Simulation summary

compound; symmetry; case; functional; result
Co4CuAl5(101) surface; P4/mmm, #123; d_slab = 11.1 Å; DFT (r2SCAN); "average nearest-neighbor distance 2.445 Å; height difference between the highest and lowest nuclei in the film 10.69 Å; shortest interatomic contact 2.378 Å"
BaGeP2(110) surface; I-42d, #122; d_slab = 5.1 Å; hybrid DFT (HSE06); "average nearest-neighbor distance 2.458 Å; height difference between the highest and lowest nuclei in the film 3.425 Å; shortest interatomic contact 2.170 Å"
Sc4Zr; I4/m; (110) surface, 10.1 Å film; DFT (r2SCAN); "average nearest-neighbor distance 3.116 Å; height difference between the highest and lowest nuclei in the film 8.992 Å; shortest interatomic contact 3.064 Å"
TiNbRu2(110) surface; P4/mmm, #123; d_slab = 8.6 Å; DFT (r2SCAN); "average nearest-neighbor distance 2.599 Å; height difference between the highest and lowest nuclei in the film 6.887 Å; shortest interatomic contact 2.492 Å"
PdNiIn2Bi(11-20) surface; P3m1, #156; d_slab = 8.9 Å; DFT (r2SCAN); "average nearest-neighbor distance 2.665 Å; height difference between the highest and lowest nuclei in the film 7.100 Å; shortest interatomic contact 2.574 Å"
Tl2HgGeTe4; I-42m; (100) surface, 12.5 Å film; DFT (r2SCAN); "average nearest-neighbor distance 2.857 Å; height difference between the highest and lowest nuclei in the film 11.41 Å; shortest interatomic contact 2.600 Å"
CsK2At3; P-3m1; (11-20) surface, 10.4 Å film; hybrid DFT (HSE06); "average nearest-neighbor distance 3.620 Å; height difference between the highest and lowest nuclei in the film 8.217 Å; shortest interatomic contact 3.533 Å"
Fe3Pt2Ni(100) surface; C2/m, #12; d_slab = 6.4 Å; DFT (PBEsol); "average nearest-neighbor distance 2.523 Å; height difference between the highest and lowest nuclei in the film 4.152 Å; shortest interatomic contact 2.499 Å"
LaZn2GaAl; -; (100) film, about 10 Å thick ({100} on the underlying tetragonal axes), with In for the outermost Al; DFT (PBEsol); "average nearest-neighbor distance 2.664 Å; distance between the outermost atomic planes 9.160 Å; distance from a substituted site to the nearest host atom in the film 2.738 Å"
PdSeS; P3m1, #156; two-dimensional crystal, number of layers: 1; r2SCAN+D3(BJ); "average nearest-neighbor distance 2.431 Å; distance between the outermost atomic planes 2.602 Å; cell parameter a 3.580 Å"
LaRuNiAs2(100) surface; P4/nmm, #129; d_slab = 8.5 Å; DFT (r2SCAN); "average nearest-neighbor distance 2.508 Å; height difference between the highest and lowest nuclei in the film 6.874 Å; shortest interatomic contact 2.288 Å"
ScRhCuAl(110) surface; F-43m, #216; d_slab = 6.5 Å; DFT (r2SCAN); "average nearest-neighbor distance 2.585 Å; height difference between the highest and lowest nuclei in the film 4.653 Å; shortest interatomic contact 2.484 Å"